Calculated properties

compound; space group; functional; result
Ca2Ac3NpN6; P-1; r²SCAN; "magnitude of ms(Np) with SOC 1.66 μ_B; net μ_spin (SOC) 1.88 μB per formula unit"
KTaSe3; P6_3mc; r2SCAN+rVV10; N(EF) including spin-orbit coupling 0.11 per eV per atom
YbNiGe; Pnma; r²SCAN; "Ge NQCC (absolute value) 27.8 MHz; highest Ge NQR frequency 4.60 MHz"
Sr3B2S6; C2/m; r²SCAN; "electron effective mass me* along the b direction 0.71 m₀; electron effective mass along a direction 27° from [101] 1.0 m₀; electron effective mass along [10−1] 2.8 m₀"
Co2Pt9Cu; P4/mmm; r²SCAN; magnitude of ms(Co) with SOC 2.30 μ_B
K3Cm(PO4)2; P2_1/m; r²SCAN; "⟨q_Bader⟩(K) 0.87 e; Bader partial charge averaged over Cm sites 2.25 e; ⟨q_Bader⟩(P) 3.85 e; ⟨q_Bader⟩(O) -1.57 e"
HfTiPd; P4/nmm; r²SCAN; "Hf-site Vzz 5.14 ×10²¹ V/m²; Hf-site field-gradient asymmetry parameter 0.00; Hf NQCC (absolute value) 419 MHz; highest Hf NQR frequency 89.8 MHz; Ti-site Vzz 1.93 ×10²¹ V/m²; Ti-site field-gradient asymmetry parameter 0.00"
Ti2W; I4/mmm; r²SCAN; "per-atom electron population of the occupied Ti(3d) states 2.9; occupied Ti 3d band center relative to the Fermi level -1.40 eV; per-atom electron population of the occupied W(5d) states 5.2; occupied W 5d band center relative to the Fermi level -1.78 eV"
YCoNiGe2; I-4m2; r²SCAN; "μ_Co 1.24 μ_B; μ_Ni 0.28 μ_B"
CaY2Te2Se2; P2/m; r2SCAN+rVV10; B0 41 GPa
AuVO4; Cc; r2SCAN+rVV10; "conduction-band mass along the layers 1.5 m₀; electron density-of-states effective mass 5.3 m₀; conduction-band effective DOS at 300 K 3e+20 per cm³; energy distance from the lowest conduction band to the next 0.30 eV; hole effective mass 2.5 m₀; in-plane effective mass of holes 2.1 m₀"
TlNiCo3O8; C2/m; r2SCAN+U; 46 component of the elastic stiffness tensor in Voigt notation 0.5 GPa
Tl3I2Cl; C2/c; r2SCAN+rVV10; "per-atom electron population of the occupied Tl(6s) states 1.9; normalized first moment of the occupied Tl 6s projected density of states about the VBM -4.05 eV; per-atom electron population of the occupied Tl(6p) states 0.9; per-atom electron population of the occupied I(5p) states 5.2; normalized first moment of the occupied I 5p projected density of states about the VBM -1.58 eV; per-atom electron population of the occupied Cl(3p) states 5.4"
C4H10BClN2O; P-1; HSE; calculated VBM–CBM gap 6.9 eV
Ba2TeCl2; P-3m1; r2SCAN+rVV10; "electron eff. mass (ab plane) 0.66 m₀; conduction-band effective mass along c 0.67 m₀"
Ba2Pd6InP; R-3m; r²SCAN; "solar absorptance at zero transmittance 48 %; visible light transmission (VLT) through a 10 nm film 27 %; width of the energy range where the principal components of Re ε differ in sign 0.00 eV; average imaginary part of the interband relative permittivity (800–2500 nm) 31"